We ran r2SCAN ΔSCF on r2SCAN+rVV10 geometries on a Ti atom (in Cl3Ti; bonded to 3 Cl, and to 3 O of the surface) of the adsorbed product of the step O-H* + TiCl4 → O-TiCl3* + HCl on hydroxylated α-Al2O3 (0001) facet with bridge-bonded OH at a surface concentration of 15.3/nm² (0.73 nm⁻² coverage) (remark: not checked against measurements; the product may have lower forms; less sure for a transition metal in a compound) and found that its initial-state contribution to the titanium 2p3/2 chemical shift from titanium with 4 bonded chlorine neighbours in TiCl4 vapour is -1.71 eV.